DFT results

| crystal | symmetry | functional | net moment [μB per atom] |
|---|---|---|---|
| FePt2Ni | C2/m | r2SCAN | 1.29 |